DFT results

Compound; Symmetry; Theory; Result
Nd5Zr3Ni16As12; P-62m, no. 189; r²SCAN; "n(As 4s) per atom summed over filled states 1.5; barycentre of the filled part of the As 4s band referenced to the Fermi energy -12.24 eV; n(As 4p) per atom summed over filled states 3.8; barycentre of the filled part of the As 4p band referenced to the Fermi energy -4.53 eV"
LaPd2Ga3; P6/mmm, no. 191; r²SCAN; "first-neighbor distance r(Pd–Ga) 2.66 Å; first-neighbor distance r(La–Pd) 3.14 Å"